Simulation summary

| Formula | Space group | Case | Theory | Compression modulus [GPa] |
|---|---|---|---|---|
| GaBSb2 | P-4m2 | - | MACE-MPA-0 (machine-learned potential) | 64 |
| hexagonal Ba2SrCl6 | P-62m | - | SevenNet-l3i5 (machine-learned potential) | 34 |
| cubic Ba2WGaO6 | Fm-3m | - | optPBE-vdW | 156 |
| monoclinic MnReB8 | P2/m | - | r2SCAN | 288 |
| rhombohedral Au2AlGaO4 | R-3m | on the lattice of Ag2AlGaO4 | GAM | 140 |
| Cu2SnS3 | P-3m1 | on the lattice of Cd2SnS3 | PET-MAD-S 1.6 (machine-learned potential) | 24 |
| monoclinic RuI3 (ruthenium(III) iodide) | C2/m | - | rVV10 | 21 |
| Se2Br | C2/m | on the lattice of Se2Cl | rev-vdW-DF2 | 38 |